DFT results

compound; space group; system; method; density of states effective mass for electrons m_de with the HSE06 hybrid functional [m0]
orthorhombic indium titanate; Pnma, #62; carriers: electrons; HSE06 with spin-orbit coupling where it matters, at 300 K; 0.32